First-principles data

With PBEsol, we obtain for orthorhombic CsPbBr3 (Pnma) (+2.4% biaxial strain in the (001) plane) a longest distance from Br to its first shell of neighbours of 3.162 Å and a strain normal to the (001) plane of -1.982 %.